DFT results

## the transition state of the gas-phase protolysis PtF6 + HCl → PtClF5 + HF, triplet path, step 1 of 2
ωB97X-D3(BJ) results
Pt-F distance (bond that the reaction breaks): 1.87 Å
Pt-F Mayer bond order (bond that the reaction breaks): 0.80
H-Cl distance (bond that the reaction breaks): 1.29 Å
H-Cl Mayer bond order (bond that the reaction breaks): 0.95
Pt-Cl distance (bond that the reaction forms): 3.68 Å
Pt-Cl Mayer bond order (bond that the reaction forms): 0.16